compound, symmetry, system, method, result, expt.
rhombohedral MgTi4C3N2, R-3m, -, r2SCAN meta-GGA, ρ 4.64 g/cc; energy above the convex hull of competing phases 29 meV/atom; cohesive energy 6.49 eV atom⁻¹; DOS at E_F 0.11 per eV per atom, -
hexagonal Ba2AgSbTe, P63/mmc, -, r2SCAN+rVV10, ρ 5.86 g/cc; cohesive energy 3.98 eV atom⁻¹, -
rhombohedral strontium hexafluorogermanate, R-3, -, r2SCAN meta-GGA, ρ 4.63 g/cc; energy above the convex hull of competing phases -155 meV/atom, -
tetragonal Ti2MoCu, P4/mmm, -, r2SCAN meta-GGA, ρ 7.03 g/cc; energy above the convex hull of competing phases 8 meV/atom; cohesive energy 4.85 eV atom⁻¹; DOS at E_F 0.91 per eV per atom, -
Sr2(SO4)2·H2O, P3121, -, r2SCAN meta-GGA, ρ 3.25 g/cc; energy above the convex hull of competing phases 16 meV/atom; cohesive energy 4.78 eV atom⁻¹, -
NaBaBi(BO3)2, P-1, -, r2SCAN+rVV10, ρ 5.41 g/cc; energy above the convex hull of competing phases 47 meV/atom; cohesive energy 5.62 eV atom⁻¹, -
Zr3Hg2N2, R-3m, -, r2SCAN meta-GGA, ρ 10.20 g/cc; energy above the convex hull of competing phases 47 meV/atom; cohesive energy 5.10 eV atom⁻¹; DOS at E_F 0.45 per eV per atom, -
rhombohedral Mg5SeS4, R3m, -, r2SCAN meta-GGA, ρ 2.99 g/cc; energy above the convex hull of competing phases 33 meV/atom; cohesive energy 3.89 eV atom⁻¹, -
rhombohedral calcium titanate, R-3, -, r2SCAN meta-GGA, ρ 3.73 g/cc; energy above the convex hull of competing phases 49 meV/atom; cohesive energy 6.46 eV atom⁻¹, CaTiO3 (Pnma): density = 4.1 g/cm³ (293 K)
monoclinic Ge31MoTe8Se24, Cm, -, r2SCAN+rVV10, ρ 5.64 g/cc; energy above the convex hull of competing phases 104 meV/atom; cohesive energy 3.50 eV atom⁻¹; DOS at E_F 0.08 per eV per atom, -
monoclinic HfNb3N6, P21/m, -, r2SCAN meta-GGA, ρ 8.79 g/cc; energy above the convex hull of competing phases 23 meV/atom; cohesive energy 6.71 eV atom⁻¹; DOS at E_F 0.13 per eV per atom, -
monoclinic CaLaCuGaO5, Cm, -, r2SCAN meta-GGA, ρ 5.56 g/cc; energy above the convex hull of competing phases 42 meV/atom; cohesive energy 5.50 eV atom⁻¹, -
Ba16W7PoO40, Cm, -, HSE06 hybrid DFT, ρ 7.25 g/cc, -
orthorhombic MnTa3O6, Immm, -, r2SCAN meta-GGA, ρ 9.89 g/cc; energy above the convex hull of competing phases 35 meV/atom; cohesive energy 7.00 eV atom⁻¹; DOS at E_F 0.20 per eV per atom, -
orthorhombic Zn27Se26, Imm2, non-spin-polarized, r2SCAN meta-GGA, ρ 5.22 g/cc; cohesive energy 2.78 eV atom⁻¹, -
BaSrLuH7, C2/c, -, r2SCAN meta-GGA, ρ 4.71 g/cc; energy above the convex hull of competing phases 87 meV/atom; cohesive energy 3.02 eV atom⁻¹, -